Calculated properties

Formula & Symmetry & Method & Result \\
\hline
Sc3IrZn3Ge2 & P-62m & DFT-r2SCAN & maximum ρλ over the transport axes 20.4 ×10⁻¹⁶ Ω m² \\
CaPd2Al3 & P6/mmm & DFT-r2SCAN & maximum ρλ over the transport axes 11.7 ×10⁻¹⁶ Ω m² \\
SrPdAl4 & Pmma & DFT-r2SCAN & maximum ρλ over the transport axes 35.1 ×10⁻¹⁶ Ω m² \\
SrCa2GaN & P4/mmm & r2SCAN+rVV10 & maximum ρλ over the transport axes 32.9 ×10⁻¹⁶ Ω m² \\
Cu2RhSe2S & C2/m & DFT-r2SCAN & maximum ρλ over the transport axes 105 ×10⁻¹⁶ Ω m² \\
Sr6In5Al & Cmmm & DFT-r2SCAN & maximum ρλ over the transport axes 17.8 ×10⁻¹⁶ Ω m² \\
Sc2CoSn6 & Cmmm & DFT-r2SCAN & maximum ρλ over the transport axes 30.9 ×10⁻¹⁶ Ω m² \\
Mg5Rh3 & I4/mmm & DFT-r2SCAN & maximum ρλ over the transport axes 15.6 ×10⁻¹⁶ Ω m² \\
CaBiCr2O8 & F222 & r2SCAN+U & maximum ρλ over the transport axes 353 ×10⁻¹⁶ Ω m²; spin polarization P of the electric current 100 % \\
Zr6RuSi2 & P-62m & DFT-r2SCAN & maximum ρλ over the transport axes 18.6 ×10⁻¹⁶ Ω m² \\
Y3ScSb4 & P2/c & r2SCAN+rVV10 & maximum ρλ over the transport axes 73.2 ×10⁻¹⁶ Ω m² \\
Ag5Ga & C2/m & DFT-r2SCAN & maximum ρλ over the transport axes 11.2 ×10⁻¹⁶ Ω m² \\
D022 TaPd3 & I4/mmm & DFT-r2SCAN & maximum ρλ over the transport axes 17.8 ×10⁻¹⁶ Ω m² \\
Y4Ge2C & Cmce & DFT-r2SCAN & maximum ρλ over the transport axes 434 ×10⁻¹⁶ Ω m² \\
MnCo2ZnN & P4/mmm & DFT-r2SCAN & maximum ρλ over the transport axes 20.0 ×10⁻¹⁶ Ω m²; spin polarization P of the electric current 7 % \\
CaCo3Rh3As4 & P-6m2 & DFT-r2SCAN & maximum ρλ over the transport axes 48.2 ×10⁻¹⁶ Ω m² \\
CaY2Pd & P4/mmm & DFT-r2SCAN & maximum ρλ over the transport axes 16.7 ×10⁻¹⁶ Ω m² \\
V5Ru2Ir & I4/mmm & DFT-r2SCAN & maximum ρλ over the transport axes 11.8 ×10⁻¹⁶ Ω m²; spin polarization P of the electric current 19 % \\
Sc5RuCu4 & P4/mmm & DFT-r2SCAN & maximum ρλ over the transport axes 11.1 ×10⁻¹⁶ Ω m² \\
Ca2Au2Al & C2/m & DFT-r2SCAN & maximum ρλ over the transport axes 26.8 ×10⁻¹⁶ Ω m² \\
Hf2V3Si4 & P2_1/c & DFT-r2SCAN & maximum ρλ over the transport axes 23.1 ×10⁻¹⁶ Ω m² \\
La2CuAg & Pmc2_1 & DFT-r2SCAN & maximum ρλ over the transport axes 39.7 ×10⁻¹⁶ Ω m² \\
LaSc4Ag5 & P4/mmm & DFT-r2SCAN & maximum ρλ over the transport axes 26.6 ×10⁻¹⁶ Ω m² \\
CrMn2SbN & P4/mmm & DFT-r2SCAN & maximum ρλ over the transport axes 140 ×10⁻¹⁶ Ω m² \\
BiCu2Te2 & P6_3/mmc & r2SCAN+rVV10 & maximum ρλ over the transport axes 26.5 ×10⁻¹⁶ Ω m² \\
Dy2FeC4 & Ibam & DFT-r2SCAN & maximum ρλ over the transport axes 641 ×10⁻¹⁶ Ω m² \\
CaFeB & P4/nmm & r2SCAN+rVV10 & maximum ρλ over the transport axes 80.2 ×10⁻¹⁶ Ω m²; spin polarization P of the electric current -58 % \\
HfRhAl & Pnma & DFT-r2SCAN & maximum ρλ over the transport axes 29.9 ×10⁻¹⁶ Ω m² \\
Ti7Co3 & P6_3mc & DFT-r2SCAN & maximum ρλ over the transport axes 26.3 ×10⁻¹⁶ Ω m² \\
Y3MgN & R-3c & DFT-r2SCAN & maximum ρλ over the transport axes 85.2 ×10⁻¹⁶ Ω m² \\
Ti6CO2N3 & C2/m & DFT-r2SCAN & maximum ρλ over the transport axes 19.4 ×10⁻¹⁶ Ω m² \\
Ti2VPt & P4_2/mmc & DFT-r2SCAN & maximum ρλ over the transport axes 21.5 ×10⁻¹⁶ Ω m² \\